Calculated properties

1. SiO<sub>2</sub>/Si(001), added Cl atom (bonded to 1 Si at 2.02 Å; 4.0 Å into the amorphous SiO2 from the interface) at an O dangling bond (backed by one Si) with Cl in place of the O (charge 0; 4.0 Å into the amorphous SiO2 from the interface) in a stack: HSE06 hybrid DFT (remark: one small model of the interface) ground-state Cl partial charge from intrinsic atomic orbitals -0.29 e